Computed values

an optimally tuned hybrid (PBE-based) gives RbPO₃ [P1] a short-range HFX fraction αSR (tuned) of 38.1 % and a Wannier function spread (tuning orbital) of 1.10 Å².
PET-MAD, harmonic, on a structure that the potential relaxed and DFT didn't predicts that PtAlNbO₆ [Pbcn] has a wavenumber of the lowest-lying q = 0 optical phonon computed with an ML potential (negative for an unstable mode) of 71 1/cm, an ω_max(Γ) (MLIP, no LO-TO splitting) of 838 1/cm, a MLIP-predicted frequency of the softest cell-doubling mode (negative for an unstable mode) of 37 1/cm, a frequency of the most unstable phonon mode with a machine-learned interatomic potential (negative, or 0 if all modes are stable) of 0 1/cm, a MLIP maximum phonon frequency of 846 1/cm and an average phonon frequency from a machine-learning interatomic potential of 421 1/cm.
r2SCAN+rVV10 predicts that RbBaBi₆ [Fm-3m] has a net magnetization of 0.00 μ_B/atom.
r2SCAN meta-GGA gives CaAgSe₂ [R-3m] a net magnetization of 0.00 μ_B/atom.
r2SCAN+U gives MnScVO₅ [C2/c] an elastic shear modulus of 56 GPa and a Young's modulus of elasticity of 147 GPa.
r2SCAN meta-GGA gives SrS2 [I4/mcm] a mass per unit volume of 3.50 g cm⁻³ and a cohesive energy (E_coh) of 4.19 eV atom⁻¹.
r2SCAN meta-GGA gives MoMn₂Co₃B₃ [Pmma] an elastic shear modulus of 154 GPa and a Young's modulus of elasticity of 381 GPa.
r2SCAN meta-GGA gives MnRhP [P-62m] a V/N of 13.5 Å³ per atom.